When a Li atom occupying a C lattice site (Li_C) in 4H-silicon carbide (4H polytype, Li displaced from the quasi-cubic C site into a vacancy-interstitial-like configuration, q = +1, defect density 1e20 cm^-3, without phonon-carrier scattering) is calculated with HSE06 (partly with r2SCAN force constants) + T-matrix and Boltzmann transport (remark: the same calculation in r2SCAN missed its lab check on dopants that give free carriers; from a small supercell, whose images affect the defect strongly), the mean phonon-defect scattering rate from the mass change alone (2 THz) is 0.0023 ns⁻¹, the mean phonon-defect scattering rate from the mass change alone (3 THz) is 0.011 ns⁻¹, the mean phonon-defect scattering rate from the mass change alone (4 THz) is 0.036 ns⁻¹, the mean phonon-defect scattering rate from the mass change alone (6 THz) is 0.19 ns⁻¹, the mean phonon-defect scattering rate from the mass change alone (8 THz) is 0.74 ns⁻¹ and the mean phonon-defect scattering rate from the mass change alone (12 THz) is 1.4 ns⁻¹.
When a Si atom occupying a Hf lattice site next to a Zr atom occupying a Hf lattice site (Si_Hf–Zr_Hf) in ferroelectric orthorhombic hafnium oxide (charge -1, spin 1/2, about C1 symmetry, nucleus: O with 1 Si at 1.71 Å and 2 Hf at 2.11 to 2.23 Å, 1.71 Å from the atom with the most spin) is calculated with PBEsol on HSE06 geometries (remark: the electron may be partly the host's own), the isotropic ¹⁷O hyperfine coupling a is -49.2 MHz, the axial ¹⁷O hyperfine coupling b (A∥ = a + 2b) is -7.10 MHz, the quadrupole coupling eQVzz/h of ¹⁷O is 3.06 MHz and the net spin on the atom (in its Voronoi cell) is 0.048 electrons.